1. InGaZnO4 with an amorphous structure, In atom (neighbours O at 2.04, 2.13, 2.19, 2.20 and 2.24 Å; nearest metal Ga at 3.13 Å; 2.39 Å from the defect) at an O vacancy (charge +1; the missing O was bonded to 1 In, 1 Ga and 2 Zn; nearest metals Ga at 1.9 Å, Zn at 2.3 Å, In at 2.4 Å, Zn at 2.4 Å and In at 3.6 Å): r²SCAN (remark: a learned potential made the glass; it may ionize in a larger cell; this form is never the stable one in HSE06) local s spin magnetization inside the PAW sphere 0.006 electrons, p-projected spin density integrated over the atomic PAW sphere 0.003 electrons, atomic d spin population ρ_d within the PAW radius 0.003 electrons